compound	symmetry	method	formation energy [eV/atom]
ZnAgBa<sub>2</sub>	Amm2, #38	r2SCAN	-0.21
BiSiF<sub>7</sub>	P2<sub>1</sub>, #4	r2SCAN	-3.05
MnBaF<sub>5</sub>	C2/c, #15	r2SCAN+U	-3.42
ZrNbCu2Si4	P4mm	r2SCAN	-0.49